First-principles data

Q: What does DFT-r2SCAN give for Al2Ni4La2Ca [#12]?
A: The rigidity modulus is 23.9 GPa, the E is 65.0 GPa, the Poisson ratio (ν) is 0.36, the calculated density is 5.72 g/cm³, the hydrostatic bulk modulus is 76.4 GPa and the A^U is 1.6.

Task: estimate the r2SCAN+U result for Zn2CrTa2O8 [P-1].
Answer: rigidity modulus 49.3 GPa, E 131 GPa, Poisson ratio (ν) 0.33, calculated density 7.48 g/cm³, hydrostatic bulk modulus 119 GPa and A^U 0.98

Task: estimate the DFT-r2SCAN result for Rh5Nb4As5 [#82].
Answer: rigidity modulus 54.2 GPa, E 146 GPa, Poisson ratio (ν) 0.35, calculated density 8.10 g/cm³, hydrostatic bulk modulus 162 GPa and A^U 0.44

Task: estimate the DFT-r2SCAN result for Ru2CaBa3O9 [#164].
Answer: rigidity modulus 78.6 GPa, E 197 GPa, Poisson ratio (ν) 0.25, calculated density 6.32 g/cm³, hydrostatic bulk modulus 132 GPa and A^U 0.07

Task: estimate the DFT-r2SCAN result for La2Y3In [Cmmm].
Answer: rigidity modulus 21.5 GPa, E 53.9 GPa, Poisson ratio (ν) 0.25, calculated density 5.57 g/cm³, hydrostatic bulk modulus 36.0 GPa and A^U 1.3

Task: estimate the DFT-r2SCAN result for AgCu3Sr2Sb4 [#115].
Answer: rigidity modulus 23.2 GPa, E 62.3 GPa, Poisson ratio (ν) 0.34, calculated density 6.84 g/cm³, hydrostatic bulk modulus 64.9 GPa and A^U 0.14

Task: estimate the DFT-r2SCAN result for CsCrO3Cl [Pnma].
Answer: rigidity modulus 7.2 GPa, E 18.4 GPa, Poisson ratio (ν) 0.28, calculated density 3.41 g/cm³, hydrostatic bulk modulus 14.1 GPa and A^U 0.86

Task: estimate the DFT-r2SCAN result for PdRh4Mg5 [#123].
Answer: rigidity modulus 63.1 GPa, E 162 GPa, Poisson ratio (ν) 0.28, calculated density 7.12 g/cm³, hydrostatic bulk modulus 123 GPa and A^U 0.25